[PBEsol] Ca2Mg3Pd2 (space group C2/m), +2% biaxial strain parallel to (001): lowest optical phonon at the zone centre (negative if imaginary) = 75.74 cm⁻¹
[HSE06] MoRu3Al2 (space group P4/mmm): volume = 13.6 Å³/atom
[r2SCAN] VRh2Pt (space group Ama2): formation energy = -0.47 eV/atom
[r2SCAN] ZrWN (space group Imma), on the lattice of TiWN: density of states within about 0.2 eV of the Fermi level = 0.351 states/eV per atom, Drude plasma energy (mean over directions) = 4.773 eV, resistivity times mean free path, ρλ (mean over directions) = 12.72 10⁻¹⁶ Ω m²
[PET-OMAD-S (machine-learned potential)] IrIn (space group Pm-3m): highest zone-centre vibration of the computed cell = 201.0 cm⁻¹
[rev-vdW-DF2] GeGaAsTe (space group P3m1): lowest optical phonon at the zone centre (negative if imaginary) = 50.21 cm⁻¹
[rVV10] NaLiH6PtO6 (space group P3): shear modulus (Hill average) = 23.01 GPa, Young's modulus (Hill average) = 58.57 GPa, highest zone-centre vibration of the computed cell = 3405 cm⁻¹, energy of mixing from Li2H6PtO6 and Na2H6PtO6 in the P-3 structure = 10.60 meV/atom, Poisson's ratio (Hill average) = 0.273
[r2SCAN] Ca2MgTeO6 (space group C2/m): mean electron effective mass = 0.54 m_e